Calculated properties

HgCd₄Te₅ in P3m1 by PET-MAD-S 1.6 (machine-learned potential) → formation energy per atom -0.51 eV atom⁻¹
In4Al2N3As3 in P3m1 by SevenNet-l3i5 (machine-learned potential) → shear modulus (VRH average) 17.15 GPa, E_VRH 47.85 GPa, elastic constant C11 85.24 GPa, elastic constant C12 65.82 GPa, elastic constant C13 62.66 GPa, elastic constant C33 150.7 GPa